{"formula": "Ir3Co5Ni2", "sg": "#156", "case": "substitutional gold impurity at the iridium site (next to 9 Ir and 3 Ni), dopant: Au, 16.7%", "xc": "PBEsol", "lattice parameter a [Å]": 2.604, "unit cell dimension c [Å]": 20.41, "mean distance between the dopant and its 12 nearest neighbours [Å]": 2.728, "volume change per atom [%]": 1.259}